DFT results

We ran r²SCAN+rVV10 with HSE06 band edges on In(101) on Nb2O5(100) (B-type pentoxide structure) and found that its n-type SBH is 0.33 eV.